Calculated properties

At the r2SCAN level, melilite-type Y<sub>2</sub>Be<sub>2</sub>SiO<sub>7</sub> shows a dominant Raman mode frequency of 922 cm-1, a % of total integrated Raman intensity in the dominant peak of 15, a Raman scattering efficiency of the most intense mode of 12 ×10⁻⁹ per cm per sr, a Raman efficiency (total) of 82 ×10⁻⁹ per cm per sr and a directionally averaged high-frequency permittivity of 3.39. According to r2SCAN+rVV10 and r2SCAN, BaCu<sub>2</sub>SnSe<sub>4</sub> (CBTSe) (Ama2) has a dominant Raman mode frequency of 178 cm-1, a % of total integrated Raman intensity in the dominant peak of 38, a Raman scattering efficiency of the most intense mode of 27000 ×10⁻⁹ per cm per sr, a Raman efficiency (total) of 72000 ×10⁻⁹ per cm per sr and a directionally averaged high-frequency permittivity of 8.66. According to r2SCAN+rVV10 and r2SCAN, GaAl3Sb4 (P-43m) has a dominant Raman mode frequency of 207 cm-1, a % of total integrated Raman intensity in the dominant peak of 32, a Raman scattering efficiency of the most intense mode of 2100 ×10⁻⁹ per cm per sr, a Raman efficiency (total) of 6600 ×10⁻⁹ per cm per sr and a directionally averaged high-frequency permittivity of 11.19. At the r2SCAN level, Bi<sub>14</sub>Mo<sub>5</sub>O<sub>36</sub> (C2) shows a dominant Raman mode frequency of 872 cm-1, a % of total integrated Raman intensity in the dominant peak of 23, a Raman scattering efficiency of the most intense mode of 800 ×10⁻⁹ per cm per sr, a Raman efficiency (total) of 3500 ×10⁻⁹ per cm per sr and a directionally averaged high-frequency permittivity of 5.34. According to r2SCAN, BeS (beryllium sulfide) (R3m) has a dominant Raman mode frequency of 564 cm-1, a % of total integrated Raman intensity in the dominant peak of 51, a Raman scattering efficiency of the most intense mode of 57 ×10⁻⁹ per cm per sr, a Raman efficiency (total) of 110 ×10⁻⁹ per cm per sr and a directionally averaged high-frequency permittivity of 4.94. At the r2SCAN level, InAl3As4 (P-43m) shows a dominant Raman mode frequency of 213 cm-1, a % of total integrated Raman intensity in the dominant peak of 32, a Raman scattering efficiency of the most intense mode of 850 ×10⁻⁹ per cm per sr, a Raman efficiency (total) of 2700 ×10⁻⁹ per cm per sr and a directionally averaged high-frequency permittivity of 8.98. According to r2SCAN+rVV10 and r2SCAN, Ba<sub>2</sub>AlSbSe<sub>5</sub> (Cmc2<sub>1</sub>) has a dominant Raman mode frequency of 197 cm-1, a % of total integrated Raman intensity in the dominant peak of 33, a Raman scattering efficiency of the most intense mode of 2300 ×10⁻⁹ per cm per sr, a Raman efficiency (total) of 6900 ×10⁻⁹ per cm per sr and a directionally averaged high-frequency permittivity of 7.06. According to r2SCAN+rVV10 and r2SCAN, MgHg<sub>2</sub>S<sub>3</sub> (Imm2) has a dominant Raman mode frequency of 58 cm-1, a % of total integrated Raman intensity in the dominant peak of 47, a Raman scattering efficiency of the most intense mode of 2400 ×10⁻⁹ per cm per sr, a Raman efficiency (total) of 5300 ×10⁻⁹ per cm per sr and a directionally averaged high-frequency permittivity of 6.53. According to r2SCAN, CuAu-ordered Ga<sub>2</sub>AsP has a dominant Raman mode frequency of 347 cm-1, a % of total integrated Raman intensity in the dominant peak of 26, a Raman scattering efficiency of the most intense mode of 520 ×10⁻⁹ per cm per sr, a Raman efficiency (total) of 2000 ×10⁻⁹ per cm per sr and a directionally averaged high-frequency permittivity of 10.33. According to r2SCAN+rVV10 and r2SCAN, beta-vanadium pentoxide (P2<sub>1</sub>/m) has a dominant Raman mode frequency of 981 cm-1, a % of total integrated Raman intensity in the dominant peak of 15, a Raman scattering efficiency of the most intense mode of 1900 ×10⁻⁹ per cm per sr, a Raman efficiency (total) of 12000 ×10⁻⁹ per cm per sr and a directionally averaged high-frequency permittivity of 6.11. In the lab, V2O5 (Pmmn) shows an electronic permittivity of 4. At the r2SCAN level, olivine-type magnesium thioaluminate shows a dominant Raman mode frequency of 372 cm-1, a % of total integrated Raman intensity in the dominant peak of 38, a Raman scattering efficiency of the most intense mode of 170 ×10⁻⁹ per cm per sr, a Raman efficiency (total) of 440 ×10⁻⁹ per cm per sr and a directionally averaged high-frequency permittivity of 4.96. According to r2SCAN, rutile SnO2 (P42/mnm) has a dominant Raman mode frequency of 624 cm-1, a % of total integrated Raman intensity in the dominant peak of 74, a Raman scattering efficiency of the most intense mode of 46 ×10⁻⁹ per cm per sr, a Raman efficiency (total) of 63 ×10⁻⁹ per cm per sr and a directionally averaged high-frequency permittivity of 4.12. When it is measured, the electronic permittivity is 3.9 (rutile). At the r2SCAN level, BaTa<sub>2</sub>N<sub>4</sub> (Cc) shows a dominant Raman mode frequency of 679 cm-1, a % of total integrated Raman intensity in the dominant peak of 12, a Raman scattering efficiency of the most intense mode of 150 ×10⁻⁹ per cm per sr, a Raman efficiency (total) of 1300 ×10⁻⁹ per cm per sr and a directionally averaged high-frequency permittivity of 5.19. At the r2SCAN level, NaYMgWO<sub>6</sub> (P2<sub>1</sub>) shows a dominant Raman mode frequency of 864 cm-1, a % of total integrated Raman intensity in the dominant peak of 36, a Raman scattering efficiency of the most intense mode of 260 ×10⁻⁹ per cm per sr, a Raman efficiency (total) of 710 ×10⁻⁹ per cm per sr and a directionally averaged high-frequency permittivity of 3.94. At the r2SCAN level, Bi<sub>2</sub>MgO<sub>4</sub> (C2/m) shows a dominant Raman mode frequency of 138 cm-1, a % of total integrated Raman intensity in the dominant peak of 23, a Raman scattering efficiency of the most intense mode of 520 ×10⁻⁹ per cm per sr, a Raman efficiency (total) of 2300 ×10⁻⁹ per cm per sr and a directionally averaged high-frequency permittivity of 4.85. According to r2SCAN, La<sub>4</sub>NS<sub>3</sub>Cl<sub>3</sub> (P6<sub>3</sub>mc) has a dominant Raman mode frequency of 138 cm-1, a % of total integrated Raman intensity in the dominant peak of 13, a Raman scattering efficiency of the most intense mode of 160 ×10⁻⁹ per cm per sr, a Raman efficiency (total) of 1200 ×10⁻⁹ per cm per sr and a directionally averaged high-frequency permittivity of 5.17. According to r2SCAN+rVV10 and r2SCAN, BaAg<sub>2</sub>SiSe<sub>4</sub> (I-42m) has a dominant Raman mode frequency of 227 cm-1, a % of total integrated Raman intensity in the dominant peak of 59, a Raman scattering efficiency of the most intense mode of 1500 ×10⁻⁹ per cm per sr, a Raman efficiency (total) of 2500 ×10⁻⁹ per cm per sr and a directionally averaged high-frequency permittivity of 6.63. At the r2SCAN level, TiTe (titanium monotelluride) (P6<sub>3</sub>/mmc) shows a dominant Raman mode frequency of 120 cm-1. At the r2SCAN level, gamma-eucryptite (LiAlSiO<sub>4</sub>) (Pc) shows a dominant Raman mode frequency of 472 cm-1, a % of total integrated Raman intensity in the dominant peak of 15, a Raman scattering efficiency of the most intense mode of 9.1 ×10⁻⁹ per cm per sr, a Raman efficiency (total) of 62 ×10⁻⁹ per cm per sr and a directionally averaged high-frequency permittivity of 2.46. At the r2SCAN+rVV10 and r2SCAN level, Ba<sub>2</sub>Bi<sub>2</sub>O<sub>2</sub>Te<sub>3</sub> (C2/m) shows a dominant Raman mode frequency of 58 cm-1, a % of total integrated Raman intensity in the dominant peak of 22, a Raman scattering efficiency of the most intense mode of 9500 ×10⁻⁹ per cm per sr, a Raman efficiency (total) of 43000 ×10⁻⁹ per cm per sr and a directionally averaged high-frequency permittivity of 10.43. At the r2SCAN level, YAl3O6 (C2/c) shows a dominant Raman mode frequency of 151 cm-1, a % of total integrated Raman intensity in the dominant peak of 13, a Raman scattering efficiency of the most intense mode of 11 ×10⁻⁹ per cm per sr, a Raman efficiency (total) of 83 ×10⁻⁹ per cm per sr and a directionally averaged high-frequency permittivity of 3.26. At the r2SCAN level, LiNbO3-type ZnGeO3 (R3c) shows a dominant Raman mode frequency of 482 cm-1, a % of total integrated Raman intensity in the dominant peak of 61, a Raman scattering efficiency of the most intense mode of 61 ×10⁻⁹ per cm per sr, a Raman efficiency (total) of 99 ×10⁻⁹ per cm per sr and a directionally averaged high-frequency permittivity of 4.29. According to r2SCAN, eringaite (calcium scandium silicate) has a dominant Raman mode frequency of 375 cm-1, a % of total integrated Raman intensity in the dominant peak of 20, a Raman scattering efficiency of the most intense mode of 23 ×10⁻⁹ per cm per sr, a Raman efficiency (total) of 110 ×10⁻⁹ per cm per sr and a directionally averaged high-frequency permittivity of 3.33. According to r2SCAN+rVV10 and r2SCAN, K<sub>2</sub>Se<sub>2</sub> (potassium diselenide) (P-62m) has a dominant Raman mode frequency of 256 cm-1, a % of total integrated Raman intensity in the dominant peak of 67, a Raman scattering efficiency of the most intense mode of 1700 ×10⁻⁹ per cm per sr, a Raman efficiency (total) of 2500 ×10⁻⁹ per cm per sr and a directionally averaged high-frequency permittivity of 3.41.